Simulation summary

PBE run on ζ-Fe2N-type CV2(010) slab, d_slab = 8.6 Å finished: average nearest-neighbour interatomic distance = 1.974 Å, film thickness (nucleus to nucleus) = 7.037 Å, shortest interatomic distance = 1.930 Å
GW (G₀W₀@PBE) run on NaLiZrMoO6 (space group R3) finished: calculated E_gap = 3.9 eV